Calculated properties

Sn2Si4C3Ge3 (space group #8) by PET-OMat-S (machine-learned potential) → formation energy per atom 0.4 eV per atom